Simulation summary

| crystal | symmetry | system | functional | result |
|---|---|---|---|---|
| CuPt-ordered InGaSb2 | R3m, no. 160 | +2.4% equibiaxial strain in (0001) | DFT (PBE) | strain energy Es 9.371 meV per atom; average in-plane stress (tensile positive) 1.855 GPa |
| zinc-blende SiGe | F-43m, no. 216 | strained +1.8% in shear between [110] and [001] | DFT (PBE) | strain energy Es 1.492 meV per atom; shear stress 1.202 GPa |
| Si3H | - | 2D sheet, both in-plane lattice constants changed by -2% | PET-MAD-S 1.6 (machine-learned potential) | strain energy Es 8.254 meV per atom; average in-plane stress (tensile positive) -4.302 N/m |
| tetragonal Ta | P42/mnm, no. 136 | -1% equibiaxial strain in (001) | EAM (force field) | strain energy Es 3.856 meV per atom; average in-plane stress (tensile positive) -3.436 GPa |
| orthorhombic InSc3N4 | Pmm2, no. 25 | +3% equibiaxial strain in (001) | DFT (r2SCAN) | strain energy Es 15.53 meV per atom; average in-plane stress (tensile positive) 5.811 GPa |
| Ba2ScTaO6 | Pmm2 | +3% uniaxial strain along [100], other dimensions held | DFT (PBE) | strain energy Es 10.52 meV per atom; σ (uniaxial, tension positive) 7.599 GPa |
| cubic ZnS | - | (001) in-plane biaxial strain of +2%, no out-of-plane cell relaxation | DFT (LDA) | strain energy Es 7.746 meV per atom; average in-plane stress (tensile positive) 3.452 GPa |
| rhombohedral NiFe | R-3m, no. 166 | -2% uniaxial strain parallel to [11-20] | MEAM (force field) | strain energy Es 3.204 meV per atom; σ (uniaxial, tension positive) -4.668 GPa |
| monoclinic Hg3S2Se | C2, no. 5 | +1% equibiaxial strain in (001) | PET-OMAD-S+D3(BJ) (machine-learned potential) | strain energy Es 0.638 meV per atom; average in-plane stress (tensile positive) 0.466 GPa |
| Cd5S2SeTe2 | I-4m2 | +2.4% uniaxial strain along [001], other dimensions held | AM05 | strain energy Es 3.062 meV per atom; σ (uniaxial, tension positive) 1.353 GPa |
| rhombohedral Sc2InGaO6 | R3, no. 146 | +2% equibiaxial strain in (11-20) | MACE-MPA-0 (machine-learned potential) | strain energy Es 7.249 meV per atom; average in-plane stress (tensile positive) 4.778 GPa |
| WAsBr | - | 2D sheet, both in-plane lattice constants changed by +1% | rev-vdW-DF2 | strain energy Es 2.418 meV per atom; average in-plane stress (tensile positive) 1.005 N/m |